amorphous InGaZnO4 of low density (5.24 g/cm³), O atom (bonded to 2 Ga and 1 Zn; 3.57 Å from the defect) at an O vacancy (charge 0; the missing O was bonded to 1 In and 2 Zn; nearest metals In at 1.7 Å, Zn at 1.7 Å, Zn at 2.9 Å, Ga at 3.1 Å and Ga at 3.3 Å) by r2SCAN (remark: not checked against measurements; a learned potential made the glass; with the core hole its sign may differ) => initial-state oxygen 1s core-electron binding energy minus its mean value in the film without defects 0.44 eV, O 1s binding energy shift without final-state effects, relative to the same atom in the absence of the defect 0.48 eV